First-principles data

compound & symmetry & system & functional & remark & isotropic ¹⁷⁷Hf hyperfine coupling a [MHz] & axial ¹⁷⁷Hf hyperfine coupling b (A∥ = a + 2b) [MHz] \\
\hline
orthorhombic HfO$_2$ & Pca2$_1$, #29 & Ta incorporated on the Hf sublattice next to Zr incorporated on the Hf sublattice (Ta$_\text{Hf}$–Zr$_\text{Hf}$), charge 0, spin 1/2, about C1 symmetry, nucleus: Hf with 7 O at 2.04 to 2.25 Å, 3.52 Å from the atom with the most spin & PBEsol on HSE06 geometries & hardly checked against measurements for such a metal; the electron may be partly the host's own; the isotropic part lacks core polarization & 10.5 & -0.30 \\